Simulation summary

rev-vdW-DF2 gives a two-dimensional (2D) nanosheet of monoclinic SnGeSSe in Pm (1 layer) a computed smallest valence-to-conduction band gap at the same k-point of 1.539 eV.

DFT-LDA gives a two-dimensional (2D) nanosheet of monoclinic Ge4SSeTe2 in Pm (1 layer) (remark: doubtful) an electron band mass of 0.17 m_e.

DFT (PBEsol) gives Sb substituting for S (next to 5 La) in alpha-LaS2 in P21/c (1 in 16) (remark: doubtful: the moment doesn't fit the electron count, so bands are partly filled on this k-mesh) a net spin magnetic moment per cell of 0.782 μ_B and a highest spin magnetic moment among all atomic sites of 0.192 μ_B.

HSE06@PBE predicts that the (111) surface of fluorite CdF2 in Fm-3m (9.3 Å film) has an electron affinity (EA) of 4.64 eV. Experimentally, CdF2 (fluorite, Fm-3m) has an electron affinity of 4 eV (single crystal, photoemission yield).

DFT (PBEsol) predicts that Pt2Mo-type VNi2(110) (10.2 Å film) has a density of electronic states g(E) within roughly 0.2 eV on either side of the Fermi level of 0.918 states/eV per atom.

DFT-LDA gives the (11-20) facet of hexagonal RhCo intermetallic in P-6m2 (9.2 Å film) a work function of 4.90 eV.

DFT (PBEsol) gives a H-for-O substitution (site 3 of 3) in rhombohedral ordered Mg0.8Zn0.2O in R-3m (1 in 20) a cell length a of 2.999 angstrom, a lattice parameter c of 36.74 angstrom, a ⟨d_NN⟩ (dopant site, 6-fold coordination) of 2.178 angstrom and a change in average atomic volume of 1.315 %.

DFT (PBEsol) gives cubic Fe3Cu intermetallic in Pm-3m a total magnetic moment per atom of 1.51 μB/atom.

DFT (PBEsol) gives Se substituting for Cl in KCl in Immm (under -1% of biaxial strain in the (110) plane, 1 in 16) a cell length a of 4.371 angstrom, a unit-cell edge length b of 4.505 angstrom, a lattice parameter c of 6.181 angstrom, a ⟨d_NN⟩ (dopant site, 6-fold coordination) of 3.213 angstrom and a change in average atomic volume of 1.240 %.

DFT (PBEsol) gives V substituting for Ti (site 1 of 3) in Ti3Ta3Al2C4 in P3m1 (11.1% V) a density of electronic states g(E) within roughly 0.4 eV on either side of the Fermi level of 0.372 states/eV per atom.

r2SCAN meta-GGA gives monoclinic W9Ge6Si10Sb2 in Cm (middle pair) a density of electronic states g(E) within roughly 0.4 eV on either side of the Fermi level of 0.210 states/eV per atom and a pair association energy (negative favors association) of -0.120 eV.

PBEsol0 gives CoAlO3 in R-3 a computed width of the largest electronic gap close to E_F of 5.136 eV and a computed HOMO-LUMO gap of 5.136 eV.

rev-vdW-DF2 predicts that monoclinic NbWS2Te2 in Cm has a ΔE_f of -0.63 eV atom⁻¹.

DFT (PBEsol) gives the (100) surface of Mg2SnSiN4 in I-4 (11.8 Å film) an electron affinity (EA) of 5.09 eV.

DFT (PBEsol) predicts that tetragonal ordered NaBr0.5Cl0.5(110) in P4/mmm (8.7 Å film) has a surface energy per unit area of 0.14 J/m2.

r2SCAN+rVV10 predicts that Hf2CoNi3Si4 in C222 has a density of electronic states g(E) within roughly 0.4 eV on either side of the Fermi level of 0.436 states/eV per atom, a spin polarization near E_F of -0.83 % and a highest spin magnetic moment among all atomic sites of 0.980 μ_B.